O-doped layered hexagonal Al0.75Sc0.25N, held flat, with O on 6.25% of anion sites and 2.08% of cation sites vacant for compensation, clamped to the wurtzite phase's (0001) plane at -1% biaxial strain, one quasi-random Al35Sc12N45O3 cell by DFT (LDA) (remark: not checked against measurements) => energy relative to the wz film 308.8 meV per formula unit
layered hexagonal AlN alloyed with Mg and Ti (16.7% and 16.7% of the cation sublattice, respectively), flat layers imposed, clamped to the wurtzite phase's (0001) plane at -1% biaxial strain, one quasi-random Al32Mg8Ti8N48 cell by r2SCAN+rVV10 (remark: not checked against measurements) => energy relative to the wz film 327.3 meV per formula unit
layered hexagonal (held flat) GaN with Lu on 33.3% of the cation sites, clamped to the wurtzite phase's (0001) plane at -2% biaxial strain, one quasi-random Ga32Lu16N48 cell by r2SCAN+rVV10 (remark: not checked against measurements) => energy relative to the wz film 445.9 meV per formula unit
layered hexagonal (held flat) ZnO with Be on 8.33% of the cation sites, clamped to the wurtzite phase's (0001) plane at -1% biaxial strain, one quasi-random Zn44Be4O48 cell by DFT (PBEsol) (remark: not checked against measurements) => energy relative to the wz film 278.7 meV per formula unit